Computed values

Formula & Symmetry & Case & Theory & Remark & Interatomic distance of the most elongated Ni-Al neighbor pair at 30% strain in tension [Å] \\
\hline
NiAl & Pm-3m & in tension along [111], other stresses relaxed & r²SCAN & past the first instability in r2SCAN & 3.220 \\